Computed values

compound; symmetry; case; functional; remark; result
gaseous ZrBr2; -; name: zirconium dibromide; PBE0-D3(BJ)//ωB97X-D3(BJ); "not checked against measurements; a ground state's spin is unsure"; "adiabatic electron affinity 1.34 eV; anion vertical detachment energy 1.39 eV"
rock salt-type GaN:Zn,Hf (25% Zn, 25% Hf, relative to all cations); -; stress-free, one quasi-random Ga24Zn12Hf12N48 cell; HSE06 on r2SCAN+rVV10 geometries; not checked against measurements; "ΔEv relative to wurtzite (anion alignment) -0.09 eV; conduction band minimum relative to that of the wurtzite phase, anion-aligned 0.15 eV"
α-cristobalite SiO2(101) with 4.9 single silanols per nm²; -; "etch step (*NH)(*O)2SiF + H(g) → (*O)2SiHF + *NH• (H• breaking the Si-N back bond, from the Si side; NH in place of one of the site's O neighbours), 1.63 nm² cell"; r2SCAN+rVV10; the saddle may be that of another motion; "Bader charge of the reacting Si atom at the transition state 3.23 e; Bader charge of the reacting N atom at the transition state -1.21 e; Bader charge of the reacting H atom at the transition state -0.66 e"
the gas-phase abstraction AlH(CH3)2 + CH3 → Al(CH3)2 + CH4; -; -; PW6B95-D3(BJ)//ωB97X-D3(BJ); the same calculation in ωB97M-V missed its lab check on activation energies; activation enthalpy at 298 K relative to the separated reactants on the doublet surface -1.4 kJ mol⁻¹
O-site F in amorphous In-Zn mixed oxide ([In]:[Zn] = 1:5); -; at an O site originally bonded to Zn at 1.94 Å, Zn at 1.94 Å, Zn at 2.03 Å, Zn at 2.14 Å; r2SCAN; "a learned potential made the glass; not checked against measurements; one site in one model; in a larger cell the conduction band may take its electrons"; (+/-) CTL below the CBM -1.02 eV
Si–O bond-breaking reaction of the SiO2 model cluster Si(OH)2F-OSi(OH)3 with HF and HCl in water; -; 3 further explicit waters, etchant at 1 mol/L, its parts already together, associative path; ωB97M-V/C-PCM//B3LYP-D4; this method missed its lab check; "ΔG of the reactant complex vs. separated reactants (25 °C) 24.8 kJ mol⁻¹; ΔG‡(TS1) vs. separated reactants (Si–F formation + H transfer, 25 °C) 36.5 kJ mol⁻¹; ΔG of the first intermediate (adduct) vs. separated reactants at 25 °C 37.3 kJ mol⁻¹; Gibbs free energy change from the separated reactants to the second intermediate, an adduct, at 25 °C 20.2 kJ mol⁻¹; G(TS3, Si-O breaking) − ΣG(isolated reactants) at 25 °C 31.3 kJ mol⁻¹; Gibbs free energy of the product complex relative to the separated reactants at 25 °C 7.6 kJ mol⁻¹"
bare NiAl (110) substrate; -; "C atom (bonded to O and Cr, and to Ni of the surface; one of 2 alike) of intact adsorbed Cr(CO)6, coverage 1.08 per nm²"; r2SCAN on r2SCAN+rVV10 geometries; at best metastable, as a reacted form is lower; "ground-state QTAIM charge of C 0.43 e; Bader charge of C with the core hole (hole charge included) -0.30 e; increase in the adsorbate's Bader electron population with the core hole (an overestimate of the charge transfer) 1.14"
gaseous FeBr(CO)2⁻; -; triplet, anion of: bromodicarbonyliron; ωB97X-D3(BJ); -; "Fe–Br interatomic distance 2.391 Å; Fe(center)–C(ligand) distance 1.805 Å; θ_Br-Fe-C 133 °; C–Fe–C angle 95 °"
amorphous InGaZnO4; -; "Ga atom (bonded to 4 O; 2.86 Å from the defect) at interstitial H (charge +1; as a hydroxyl; nearest metals Ga at 2.4 Å, In at 2.6 Å, Ga at 2.8 Å, Ga at 2.9 Å and Zn at 3.0 Å)"; r2SCAN; "such values missed their lab check; a learned potential made the glass; includes a lasting rearrangement of the glass"; "⁷¹Ga QCC (C_Q) 24.4 MHz; EFG asymmetry parameter η 0.02"
4H hexagonal SrGeO3; -; stress-free; PBEsol; "not checked against measurements; the 4H hexagonal cell's phonons weren't tested"; ΔE vs. perovskite 61.0 meV per formula unit
rutile TiO2; -; substitutional Al impurity at the Ti site (Al_{Ti}), charge 0, spin 1/2, about C1 symmetry, nucleus: O with 2 Ti at 1.92 to 1.94 Å and 1 Al at 1.94 Å, 2.7 Å from the atom with the most spin; DD-PBE0 on HSE06 geometries; -; "¹⁷O hyperfine coupling (Axx + Ayy + Azz)/3 -4.91 MHz; b(¹⁷O) in A∥ = a + 2b -5.08 MHz; ∫(ρ↑ − ρ↓) dV over the atom's Voronoi cell 0.029 electrons"
Al(111)/w-Al0.67Sc0.33N(0001)/Al(111) capacitor in short circuit; -; 8 cation planes thick, ordered alloy with zigzag chains of the rarer cation, fcc Al strained to fit the film, abrupt single-domain model, with 1 N removed and 1 O added for each outermost cation at its top interface, at the top electrode; TASK on r2SCAN+rVV10 geometries; "the same calculation in r2SCAN+rVV10 missed its lab check; an electrode reconstructed; carriers spilled into the film in r2SCAN+rVV10, so barriers and fields reflect a pinned band edge, not the interface; includes any change in the interface's bonding"; n-type Schottky barrier for P away from the electrode relative to P toward it 1.38 eV
gas-phase reaction RuCp2 + SiCl(OSiH3)3 → RuCpCl + Si(OSiH3)3(cyclo[CHCHCHCHCH]); -; "second reactant: a molecular model of a chloride; surface modeled: silica"; PW6B95-D3(BJ)//ωB97X-D3(BJ); "not checked against measurements; the saddle lies below the separated products"; enthalpic barrier at 298 K from infinitely separated reactants along the singlet reaction path 205.8 kJ mol⁻¹
gaseous Nb(NtBu)H2; -; name: (tert-butylimido)dihydridoniobium; ωB97M-V//ωB97X-D3(BJ); -; "Nb 4d character of the excess-electron orbital in the relaxed anion 99 %; root-mean-square radius of the excess electron's orbital at the optimized anion geometry 1.3 Å"
amorphous In-Ga-Zn oxide (In:Ga:Zn = 1:1:4); -; "O atom (of those within 4 Å) whose 1s level changes most at an O vacancy holding one H (charge -1; with two electrons trapped on metals)"; HSE06 ΔSCF on r2SCAN geometries; "not checked against measurements; a learned potential made the glass; most sites may ionize in a larger cell; some sites include a lasting rearrangement of the glass; most sites are probably less stable than at charge +1"; 1σ scatter in ΔEB(O 1s) over 12 sites 0.57 eV
HfZrO4; P21; N on O's site, an ordered alloy, on the 2a site with 2 Zr + 1 Hf + 1 O neighbours at a mean 2.21 Å; r2SCAN with HSE06 band edges; "a charge may not be stable; an unsure finite-size correction; the carriers may be the host's own; the host's gap may be too narrow; this method missed its lab check"; "(5+/4+) CTL above the VBM 0.09 eV; (5+/4+) CTL below the CBM 5.61 eV"
Pd_S in free-standing monolayer 1T-SnS2; -; -; HSE06; "a hybrid suits the metal reservoir poorly; not checked against measurements"; formation energy when neutral (from fcc Pd and α-S) 1.44 eV
decomposition of surface-bound CHCHCHCHCHCH to surface-bound CHCHCHCHCHC and hydrogen adatom on Co(0001); -; -; optB88-vdW//rev-vdW-DF2; not checked against measurements; ΔE_rxn (species adsorbed separately) -0.02 eV
SiMe3Cl adsorbed on bare Ru(0001); -; coverage 0.99 per nm², intact; vdW-DF2; "the same calculation in r2SCAN+rVV10 missed its lab check; at best metastable, as a reacted form is lower in r2SCAN+rVV10"; electronic adsorption energy ΔE_ads, exothermic negative -0.49 eV
p(2×1)-O/Mo(110) (0.5 ML, threefold hollow); -; Ru atom (bonded to 4 O) of intact adsorbed RuO4, coverage 0.89 per nm²; r2SCAN on r2SCAN+rVV10 geometries; "partly dissociated, with a bond stretched by over 18%; at best metastable, as a reacted form is lower; a bond of the surface opens"; "ground-state QTAIM charge of Ru 1.48 e; Bader charge of Ru with the core hole (hole charge included) 1.09 e; increase in the adsorbate's Bader electron population with the core hole (an overestimate of the charge transfer) 1.10"
gas-phase reaction Ca(NEt2)2 → CaH(NEt2) + EtN=CHMe; -; -; ωB97M(2)//PBE0-D3(BJ); not checked against measurements; ΔH_rxn at 298 K 157.4 kJ mol⁻¹
aqueous conversion of [Co(C4H4O6)(H2O)3] (octahedral, quartet, ligand bound by 1 alcohol OH and 2 carboxyl O, protonated at alcohol O and coordinated alcohol O) to [Co(C4H4O6)(H2O)4] (octahedral, quartet, ligand bound by 2 carboxyl O, protonated at alcohol O ×2); -; "balanced by liquid water; ligand, in any protonation state: L-tartrate"; PBE0-D3(BJ)/SMD//B3LYP-D4 with no outer waters; not checked against measurements; ΔG⦵ at 25 °C 8.5 kJ mol⁻¹
gas-phase dissociation SiH2(OtBu) → SiH(OtBu) + H; -; -; r2SCAN-D4//ωB97X-D3(BJ); not checked against measurements; bond dissociation energy (BDE) at 0 K 2.56 eV
Ir(111) with a top layer of composition Ir0.75Ga0.25; -; -; PBEsol; the added element's arrangement is assumed; work function Φ 5.29 eV